## TiO2 in non-crystalline form, reaction Ti-O + H2S → Ti-SH + H-O of one molecule with one Ti-O bond, for cleavage of one 2.08 Å bond chosen for its low transition- and final-state energies, with attack on Ti bound to 5 O and the leaving O bridging 2 Ti at 143°
PBE0-D3(BJ) on r2SCAN+rVV10 geometries results
remark: a learned potential made the glass; the attacked bond doesn't fully break
calculated zone-center band gap of the transition-state supercell: 3.96 eV
calculated Γ–Γ gap of the periodic cell in the product configuration: 3.84 eV

## As2Se3 in non-crystalline form, reaction Se-Se + HCl → Se-Cl + H-Se of one molecule with one Se-Se bond, at one 2.35 Å bond picked for a low transition state and for a low product, with the attacked Se bonded to 1 Se and 1 As, and the leaving Se to 1 Se and 1 As at an angle of 92° to the bond
PBE0-D3(BJ) on r2SCAN+rVV10 geometries results
remark: a learned potential made the glass
calculated Γ-point band gap of the cell before the molecule is introduced: 2.58 eV
calculated HOMO–LUMO gap of the reactant-complex cell at Γ: 2.55 eV
calculated Γ–Γ gap of the periodic cell in the product configuration: 2.55 eV

## amorphous Si28B6P4O75 (BPSG, 3 B : 2 P : 14 Si), reaction P=O + H2 → P(H)-OH of one molecule with one P=O bond, at one 1.46 Å bond picked for a low transition state, with the attacked P bonded to O at 1.46, O at 1.56, O at 1.57 and O at 1.58 Å, and the double bond's O to 1 P
PBE0-D3(BJ) on r2SCAN+rVV10 geometries results
remark: the glass is a bond-switching model; the highest of 2 saddles
calculated zone-center band gap of the transition-state supercell: 7.11 eV

## In2O3 in non-crystalline form, reaction In-O + NH3 → In-NH2 + H-O of one molecule with one In-O bond, one representative scissile bond (2.24 Å), attacked In centre bound to 6 O, leaving-group O bound to 4 In at 99°, 100° and 103° to the scissile bond
PBE0-D3(BJ) on r2SCAN+rVV10 geometries results
remark: a learned potential made the glass
calculated Γ-point band gap of the cell before the molecule is introduced: 2.91 eV
calculated HOMO–LUMO gap of the reactant-complex cell at Γ: 2.55 eV

## amorphous HfSiO4, reaction Si-O + H2S → Si-SH + H-O of one molecule with one Si-O bond, at one 1.66 Å bond picked as typical, with the attacked Si bonded to 4 O, and the leaving O to 1 Si and 2 Hf at angles of 100° and 101° to the bond
PBE0-D3(BJ) on r2SCAN+rVV10 geometries results
remark: a learned potential made the glass
calculated Γ-point band gap of the cell before the molecule is introduced: 6.57 eV
calculated HOMO–LUMO gap of the reactant-complex cell at Γ: 4.55 eV
calculated Γ–Γ gap of the periodic cell in the product configuration: 5.30 eV

## GeS2 in non-crystalline form, reaction Ge-S + H2 → Ge-H + H-S of one molecule with one Ge-S bond, one typical bond, r = 2.26 Å, θ(Ge–S–Ge) = 82°, nearest neighbors of attacked Ge: 4 S, of leaving S: 2 Ge
PBE0-D3(BJ) on r2SCAN+rVV10 geometries results
remark: a learned potential made the glass
calculated Γ-point band gap of the cell before the molecule is introduced: 3.29 eV
calculated HOMO–LUMO gap of the reactant-complex cell at Γ: 3.30 eV
calculated zone-center band gap of the transition-state supercell: 2.98 eV
calculated Γ–Γ gap of the periodic cell in the product configuration: 3.29 eV

## Ta3N5 in non-crystalline form, reaction Ta-N + HBr → Ta-Br + H-N of one molecule with one Ta-N bond, single reaction site picked for a low TS: breaking bond 2.06 Å, first shell of attacked Ta 6 N, first shell of leaving N 3 Ta, angles to the bond at leaving atom 103° and 119°
PBE0-D3(BJ) on r2SCAN+rVV10 geometries results
remark: a learned potential made the glass
calculated Γ-point band gap of the cell before the molecule is introduced: 3.05 eV

## LaAlO3 in non-crystalline form, reaction Al-O + CH3OH → Al-OCH3 + H-O of one molecule with one Al-O bond, for cleavage of an individual 1.72 Å Al–O bond chosen for a low-lying transition state, target Al bearing 4 O, departing O shared by 1 Al and 2 La at 103° and 143° to that bond
PBE0-D3(BJ) on r2SCAN+rVV10 geometries results
remark: a learned potential made the glass
calculated Γ-point band gap of the cell before the molecule is introduced: 6.04 eV
calculated HOMO–LUMO gap of the reactant-complex cell at Γ: 6.08 eV

## AlN in non-crystalline form, reaction Al-N + CH3OH → Al-OCH3 + H-N of one molecule with one Al-N bond, attack at Al 4-fold coordinated by N, leaving N 3-fold coordinated by Al at 116° and 136° to the reacting bond, one 1.83 Å bond chosen for low product energy
PBE0-D3(BJ) on r2SCAN+rVV10 geometries results
remark: a learned potential made the glass; the molecule falls apart with no barrier
calculated Γ–Γ gap of the periodic cell in the product configuration: 4.33 eV

## InGaZnO4 in non-crystalline form, reaction In-O + H2S → In-SH + H-O of one molecule with one In-O bond, for one 2.09 Å bond chosen for a low-energy transition state, attacked In bonded to 5 O, leaving O bonded to 1 Zn and 2 In at 93° and 132° to that bond
r2SCAN+rVV10 results
remark: a learned potential made the glass; the molecule falls apart with next to no barrier
calculated Γ–Γ gap of the periodic cell in the product configuration: 1.43 eV

## Si2N2O in non-crystalline form, reaction Si-N + HCl → Si-Cl + H-N of one molecule with one Si-N bond, for one representative 1.7 Å Si–N bond, attacked Si coordinated by 4 N, leaving N by 3 Si, at 111° and 116° to the breaking bond
PBE0-D3(BJ) on r2SCAN+rVV10 geometries results
remark: a learned potential made the glass
calculated Γ-point band gap of the cell before the molecule is introduced: 5.38 eV

## Si4O5N2 in non-crystalline form, reaction Si-N + H2 → Si-H + H-N of one molecule with one Si-N bond, one site chosen for a low TS energy: bond length 1.8 Å, Si under attack bound to 3 N and 1 O, departing N bound to 3 Si at 88° and 129° from the bond
PBE0-D3(BJ) on r2SCAN+rVV10 geometries results
remark: a learned potential made the glass
calculated Γ-point band gap of the cell before the molecule is introduced: 5.80 eV
calculated HOMO–LUMO gap of the reactant-complex cell at Γ: 5.85 eV
calculated zone-center band gap of the transition-state supercell: 5.96 eV
calculated Γ–Γ gap of the periodic cell in the product configuration: 5.96 eV